Calculated properties

LAK on r2SCAN geometries run on a-InGaZnO (In:Ga:Zn = 2:1:1), In atom (neighbours O at 2.07, 2.07, 2.07 and 2.12 Å; nearest metal Ga at 3.06 Å; 2.43 Å from the defect) at an O vacancy (charge +1; the missing O was bonded to 3 In and 1 Zn; nearest metals Zn at 1.9 Å, In at 2.0 Å, In at 2.4 Å, In at 2.7 Å and Zn at 3.5 Å) (remark: a learned potential made the glass; this form is never the stable one in HSE06) finished: local s spin magnetization inside the PAW sphere = 0.001 electrons, l = 1 projected spin population in the atom's PAW augmentation sphere = 0.006 electrons, net spin of d character in the atom's projector augmented-wave sphere = 0.009 electrons
HSE06 run on monoclinic zirconium(IV) oxide, missing oxygen atom paired with nitrogen incorporated on the oxygen sublattice, charge 0, spin 1/2, on the O site with 4 Zr at a mean 2.21 Å and the O site with 3 Zr at a mean 2.09 Å, about C1 symmetry, nucleus: Zr with 7 O at 2.06 to 2.28 Å, 3.39 Å from the atom with the most spin (remark: not checked against measurements) finished: ⁹¹Zr nuclear quadrupole coupling constant (NQCC) = -26.4 MHz, nuclear quadrupole coupling asymmetry η = 0.28
r2SCAN+rVV10//rev-vdW-DF2 run on surface reaction Ir(CH₂CHCH₂)(ads) + H(ads) → Ir(ads) + CH₃CHCH₂(ads) on Ir(111) (remark: the same calculation in rev-vdW-DF2 missed its lab check; the saddle is only one stage's, and another may be higher; DFT didn't follow the whole path) finished: reaction barrier referenced to the separately adsorbed reactants = 1.73 eV
B2GP-PLYP-D3(BJ)//ωB97X-D3(BJ) run on gas-phase ion-pair formation e⁻ + Pd(hfac)2 → Pd(hfac)⁺ + hfac⁻ + e⁻, hfac: hexafluoroacetylacetonato (remark: not checked against measurements) finished: thermochemical threshold at 0 K = 8.33 eV
PBE0-D3(BJ) run on gaseous ScCl2(NH2) finished: dipole moment of the molecule, μ = 2.72 D, highest occupied molecular orbital eigenvalue, ε_HOMO = -8.08 eV, calculated H-L gap = 5.68 eV, E_ZPVE = 70.8 kJ/mol, S°(298 K) = 342 J/(mol K), strongest IR band position (harmonic) = 505 1/cm
PBEsol run on θ-copper dialuminide, platinum incorporated on the aluminum sublattice (remark: not checked against measurements) finished: ΔE_f at a hydrostatic volume change ΔV/V_0 = -1.5% = -34 meV, ΔE_f at a hydrostatic volume change ΔV/V_0 = +1.5% = 34 meV, change in defect formation energy at -2% biaxial strain in the (001) plane = 39 meV, change in defect formation energy at +2% biaxial strain in the (001) plane = -110 meV, strain-induced shift in formation energy, uniaxial stress along [100], ε = -1% = 7 meV, strain-induced shift in formation energy, uniaxial stress along [100], ε = +1% = -16 meV
HISS run on fluorine substituting for oxygen in amorphous indium gallium zinc oxide (In:Ga:Zn = 1:1:4), O site, originally CN = 4 with r(Zn–O) = 1.97, 1.97 Å and r(In–O) = 2.08, 2.48 Å (remark: a learned potential made the glass; not checked against measurements; one site in one model) finished: transition level ε(+/-) measured down from the CBM = -0.58 eV
dielectric-dependent range-separated hybrid r2SCAN run on Se_S defect in a free-standing GaS monolayer finished: equilibrium charge state at midgap = 0.00 e, only stable charge state = 0.00 e
RPBE//rev-vdW-DF2 run on *AlBrCl → *AlCl + *Br on Al₃Ta(110) (Al-terminated) (remark: this method puts whole depositions too far uphill) finished: reaction energy at infinite separation of the adsorbed species = 0.40 eV
r2SCAN ΔSCF on HSE06 geometries run on a-Al₂O₃-coated a-InGaZn₄O₇, O atom (bonded to 3 Zn at 1.91 to 2.06 Å and 1 In at 2.15 Å; 4.7 Å from the defect's centre; 2.8 Å into the amorphous InGaZn4O7 from the interface) at Si on Zn's site with added H (charge +1; 2.6 Å into the amorphous InGaZn4O7 from the interface) in a stack (remark: atoms' shifts narrowly missed their lab check; one small model of the interface; includes a wider rearrangement of the stack) finished: O 1s binding energy shift relative to the average inside the defect-free amorphous InGaZn₄O₇ = -0.09 eV
r2SCAN on r2SCAN+rVV10 geometries run on bond-switching model of amorphous SiO₂ at normal density, one triplet O2 molecule (remark: the same calculation in r2SCAN+rVV10 missed its lab check on average over such films; the glass is a bond-switching model; the search can miss sites where the gas takes an electron or reacts; in some cells a structure isn't fully relaxed) finished: overall diffusion barrier along the optimal minimum-energy path (MEP) through the glass, referenced to the lowest-energy site (5-cell median) = 0.75 eV
LAK ΔSCF on r2SCAN geometries run on TiN(001)/a-Ta₂O₅/TiN(001) MIM structure with 5.2 added oxygen atoms per nm², mean line of the regular Ta atoms 3 to 5.5 Å from the metal in the amorphous Ta2O5 in a stack (remark: one small model of the interface; the oxide's binding energies are probably too high) finished: offset of the solid's Fermi-referenced Ta 4f binding energy from the vacuum-referenced Ta 4f ionization energy of gaseous TaF₅ = -9.83 eV
r2SCAN+rVV10 run on a free-standing (101) film of 4 cation layers cut from polar orthorhombic (Pca21) Hf0.5Zr0.5O2, polar axis c, Hf and Zr in alternate planes, bare (remark: not checked against measurements; includes the effect of the field from its faces' net charge) finished: excess stress per surface in the direction of the 5.04 Å cell edge (positive values tensile) = -3.12 N/m, surface excess stress per side of the slab, at right angles to the 5.04 Å cell axis (negative if compressive) = 2.01 N/m, magnitude of the excess shear stress per face along the 5.04 Å cell edge = 0.16 N/m
HSE06 run on interstitial H in amorphous In-Ga-Zn oxide (In:Ga:Zn = 5:1:6), Fermi level at the conduction band minimum, against ½H2 (remark: a learned potential made the glass; the activation energy is too high, to judge by measurements) finished: std. dev. over samples of the combined lowest formation energy and long-range migration barrier, charge +1 = 0.11 eV
HSE06 run on defect complex of Ga_In and H near the interface of amorphous HfO₂ on amorphous In₂O₃, in the amorphous In₂O₃, 3.1 Å away from interface 1 (remark: one site in one model; a metastable level; the glass itself may hold the carrier; this method missed its lab check) finished: thermodynamic charge-state transition energy (+2/+1) measured from the valence band top of amorphous In₂O₃ = 0.78 eV
ωB97M-V//ωB97X-D3(BJ) run on dissociative electron attachment to gas-phase ScF₂ yielding F⁻ and ScF (remark: not checked against measurements; spin-contaminated) finished: thermochemical threshold at 0 K = 3.04 eV
optB88-vdW//rev-vdW-DF2 run on dissociation step Mo(HF)(NH)F₂(ad) → Mo(NH)F₂(ad) + HF(ad) on β-Mo₂N(001) with mixed Mo/N termination (remark: the same calculation in rev-vdW-DF2 missed its lab check) finished: transition-state energy relative to the adsorbed reactant = 0.37 eV
HSE06 on r2SCAN geometries run on amorphous Ga₂O₃ (a-Ga₂O₃), Ga atom (neighbours O at 1.84, 1.86, 1.93, 1.99 and 2.02 Å; nearest metal Ga at 2.80 Å; 3.08 Å from the defect) at interstitial H (charge 0; as unbonded H; nearest metals Ga at 2.4 Å, Ga at 2.7 Å, Ga at 2.8 Å, Ga at 2.9 Å and Ga at 3.0 Å) (remark: a learned potential made the glass; this method's Ga and In couplings were 30 to 70% too small in two measured radicals; the isotropic part lacks core polarization; this form is never the stable one in HSE06) finished: A_iso(⁶⁹Ga) = -9.7 MHz, ⁶⁹Ga hyperfine tensor principal component with the smallest absolute value = -9.0 MHz, ⁶⁹Ga hyperfine principal value (intermediate in magnitude) = -9.9 MHz, largest-magnitude ⁶⁹Ga A-tensor principal component = -10.3 MHz
ωB97X-D3(BJ) run on the reactant complex of the gas-phase reaction Ru(tmm)(CO)2 + Si(OH)3(Si(OH)3) → Ru(Si(OH)3)2(tmm)(CO)2, singlet; second reactant: a molecular model of an oxygen vacancy, which is an Si-Si bond; surface modeled: silica; tmm: trimethylenemethane finished: breaking Si–Si bond length = 2.32 Å, MBO(Si–Si), bond broken by the reaction = 0.88, ruthenium–silicon distance of the shorter bond formed during the reaction = 3.30 Å, Mayer bond order of the shorter Ru-Si bond formed in the reaction = 0.03, Ru-Si distance, longer of the reaction's new bonds = 4.06 Å, Mayer bond order of the longer Ru-Si bond formed in the reaction = 0.00
RPBE ΔSCF on r2SCAN+rVV10 geometries run on clean Co(0001), surface Co atom (bonded to H and 9 Co; level with the adsorbate-free surface's top heavy atom; one of 2 alike) beside reacted SiHMe3 (split into C3H9Si (on Co) and H (on Co)), areal coverage of 1.19 per square nanometer (remark: its lab check passed, but had no case like this; its calibration, in a metal, may not carry over; other products may be lower; about the mean of a spin-split line) finished: Fermi-referenced Co 2p3/2 XPS binding energy calibrated to a single measured peak = 778.15 eV
ωB97M-V//ωB97X-D3(BJ) run on gas-phase dissociation MeCp⁻ → C5H4⁻ (SMILES [C]1C=CC=C1) + CH3, parent molecule: methylcyclopentadienyl radical (remark: not checked against measurements) finished: reaction energy for dissociation at 0 K = 4.43 eV
a collision-limit estimate on r2SCAN-D4//PBE0-D3(BJ) run on gas-phase reaction WCl4(NH2)2 → WCl4(NH2) + NH2 (remark: not checked against measurements) finished: log10 of the upper-bound first-order rate constant (s⁻¹) in the high-pressure limit at 200 °C = -4.3, log10 of the upper-bound first-order rate constant (s⁻¹) in the high-pressure limit at 300 °C = -0.2, log10 of the upper-bound first-order rate constant (s⁻¹) in the high-pressure limit at 400 °C = 2.7
r2SCAN-D4//ωB97X-D3(BJ) run on the gas-phase dissociative electron attachment e⁻ + SiH(OEt)3 → Si(OEt)3 + H⁻ (remark: not checked against measurements) finished: thermochemical threshold at 0 K = 3.22 eV
optB88-vdW//rev-vdW-DF2 run on reaction Ru(EtCp)(dmpd)(g) + 28 H2O(g) → Ru(s) + 14 CO2(g) + 38 H2(g), dmpd: 2,4-dimethylpentadienyl (remark: this method missed its lab check, putting depositions too far uphill) finished: reaction energy (electronic) = 12.12 eV, free energy change of the reaction at 200 °C, 1 bar of each gas = -6.42 eV, free energy change of the reaction at 300 °C, 1 bar of each gas = -8.88 eV, free energy change of the reaction at 400 °C, 1 bar of each gas = -11.44 eV